First-principles data

Formula	System	Functional	Remark	Result
gaseous SnH2(AsH3)	name: (arsine)dihydridotin	binary-encounter-Bethe (BEB) theory on Hartree-Fock orbitals with an ωB97M-V threshold	this method missed its lab check	maximum total electron-impact ionization cross section 10.9 Å²
gaseous SnH2I	name: dihydridoiodotin	binary-encounter-Bethe (BEB) theory on G0W0 levels//ωB97X-D3(BJ)	this method missed its lab check	maximum total electron-impact ionization cross section 11.2 Å²
gaseous MnO2Cl	name: chlorodioxomanganese	binary-encounter-Bethe (BEB) theory on G0W0 levels//ωB97X-D3(BJ)	not checked against measurements; a ground state's spin is unsure	maximum total electron-impact ionization cross section 9.26 Å²; electron kinetic energy at the ionisation cross-section peak (E$_{peak}$) 91 eV
gaseous InO	name: indium monoxide	binary-encounter-Bethe (BEB) theory on Hartree-Fock orbitals with an ωB97M-V threshold	this method missed its lab check	maximum total electron-impact ionization cross section 5.53 Å²
gaseous ZnMe(SMe)	name: (methanethiolato)(methyl)zinc	binary-encounter-Bethe (BEB) theory on G0W0 levels//ωB97X-D3(BJ)	this method missed its lab check	maximum total electron-impact ionization cross section 13.6 Å²
gaseous PtMe3	name: trimethylplatinum	binary-encounter-Bethe (BEB) theory on G0W0 levels//ωB97X-D3(BJ)	not checked against measurements	maximum total electron-impact ionization cross section 18.0 Å²; electron kinetic energy at the ionisation cross-section peak (E$_{peak}$) 70 eV
gaseous Zr(NHtBu)(OMe)3	name: (tert-butylamido)trimethoxozirconium	binary-encounter-Bethe (BEB) theory on G0W0 levels//ωB97X-D3(BJ)	not checked against measurements	maximum total electron-impact ionization cross section 34.4 Å²; electron kinetic energy at the ionisation cross-section peak (E$_{peak}$) 77 eV
gaseous CBr2	name: dibromomethylene	binary-encounter-Bethe (BEB) theory on G0W0 levels//ωB97X-D3(BJ)	this method missed its lab check	maximum total electron-impact ionization cross section 10.4 Å²